## KCu₃O₄ (No. 123)
r2SCAN+U+rVV10 results
magnetic moment: 0.0 μB/atom

## lithium cadmium borate (LiCdBO₃) (No. 174)
r²SCAN results
magnetic moment: 0.0 μB/atom

## strontium aluminate (SrAl₂O₄) (No. 4)
r²SCAN results
magnetic moment: 0.0 μB/atom

## Zr₆CuSi₈S₄ (No. 63)
r²SCAN results
magnetic moment: 0.0 μB/atom

## tungsten(VI) oxide (WO₃) (No. 9)
r²SCAN results
magnetic moment: 0.0 μB/atom

## Cs₂KSiF₇ (No. 127)
r2SCAN+rVV10 results
magnetic moment: 0.0 μB/atom

## Ni₆GeP₂ (No. 189)
r²SCAN results
magnetic moment: 0.0 μB/atom

## NaBiTe₂ (No. 15)
r2SCAN+rVV10 results
magnetic moment: 0.0 μB/atom

## PrC12Br2 (Imma)
r2SCAN+rVV10 results
remark: 4f moments left out
magnetic moment: 0.0 μB/atom

## strontium zinc tungstate (Sr₂ZnWO₆) (No. 14)
r2SCAN+rVV10 results
magnetic moment: 0.0 μB/atom

## TiV4HgCd2 (P4/nmm)
r²SCAN results
magnetic moment: 0.0 μB/atom

## PrPaO₄ (No. 166)
r²SCAN results
remark: 4f moments left out
magnetic moment: 0.0 μB/atom

## LiBa2AlO4 (Cmc21)
r²SCAN results
magnetic moment: 0.0 μB/atom

## ErZrNi (No. 62)
BEEF-vdW results
remark: 4f moments left out
magnetic moment: 0.0 μB/atom

## Sr₇Cu₁₆ZnO₂₄ (No. 25)
r2SCAN+U results
magnetic moment: 0.0 μB/atom

## CaHg₃Cd₃O₆(OH)Cl (No. 164)
HSE06+D3 results
magnetic moment: 0.0 μB/atom

## TiAl₁₂ (No. 148)
r²SCAN results
magnetic moment: 0.0 μB/atom

## ThHfO₄ (No. 115)
r²SCAN results
magnetic moment: 0.0 μB/atom

## Ti₃TeS₄ (No. 166)
r²SCAN results
magnetic moment: 0.0 μB/atom

## Li₂HgCl₄ (No. 227)
r2SCAN+rVV10 results
magnetic moment: 0.0 μB/atom

## BaAg₂GeS₄ (No. 121)
r2SCAN+rVV10 results
magnetic moment: 0.0 μB/atom

## NaRh5P3 (Cmcm)
r²SCAN results
magnetic moment: 0.0 μB/atom

## Hf₇TeO₁₆ (No. 7)
r²SCAN results
magnetic moment: 0.0 μB/atom

## AgRhS₂ (No. 156)
r2SCAN+rVV10 results
magnetic moment: 0.0 μB/atom